With r2SCAN meta-GGA, we obtain for Ta₅WRu₄ (P4/mmm, no. 123) an average volume per atom of 15.9 Å^3/atom.